{"formula": "HfNbTi2C4", "sg": "Pmm2", "xc": "DFT-r2SCAN", "volume [Å³/atom]": 11.0}
{"formula": "Zr3TeS3Se2", "sg": "Cm", "xc": "DFT (LDA)", "volume [Å³/atom]": 23.6}
{"formula": "In5AlAs6", "sg": "P3m1", "xc": "r2SCAN+rVV10", "volume [Å³/atom]": 27.2}
{"formula": "TiTa2N", "sg": "P4/nmm", "xc": "DFT-HSE06", "volume [Å³/atom]": 14.1}